Calculated properties

HSE06+D3(BJ)//r2SCAN+rVV10 gives a 2-atom Ru cluster on α-cristobalite SiO2(101) with 4.9 NH2 per nm² (lowest form found, unreacted with the surface) (remark: the same calculation in r2SCAN+rVV10 missed its lab check; may include a change of the surface itself; an atom lies within the surface; the program warned about an electronic state; the surface is metastable, as it has a lower form) a binding energy per atom against isolated adatoms (positive if bound) of 0.65 eV and an energy to detach one atom as an isolated adatom of 1.30 eV. rev-vdW-DF2 predicts that Ti_6 cluster on monolayer WS2 (lowest form found, unreacted with the surface) (remark: the same calculation in r2SCAN+rVV10 missed its lab check; rests on an intact structure that is metastable against reacting with the surface) has a binding energy per atom against isolated adatoms (positive if bound) of 1.67 eV, an energy to detach one atom as an isolated adatom of 2.12 eV, an energy per atom relative to the bulk metal of 1.56 eV, a binding energy per atom against free atoms (positive if bound) of 3.83 eV, an energy to split into adsorbed clusters of 4 and 2 atoms of 2.56 eV and an energy to split into adsorbed clusters of 3 and 3 atoms of 0.45 eV. rev-vdW-DF2 gives a 3-atom Ru cluster on bare Si(100), with buckled dimers (p(2×2)) (lowest form found, including any reaction with the surface) (remark: the same calculation in r2SCAN+rVV10 missed its lab check; an atom lies within the surface; it reacts with the surface, and a lower structure may well be missing) a binding energy per atom against isolated adatoms (positive if bound) of 1.53 eV, an energy per atom relative to the bulk metal of 0.24 eV and a binding energy per atom against free atoms (positive if bound) of 6.92 eV. r2SCAN+rVV10 gives Bi_3 cluster on monolayer WSe2 (lowest form found, unreacted with the surface) (remark: this method missed its lab check) a binding energy per atom against isolated adatoms (positive if bound) of 1.40 eV, an energy to detach one atom as an isolated adatom of 2.15 eV and a binding energy per atom against free atoms (positive if bound) of 1.69 eV.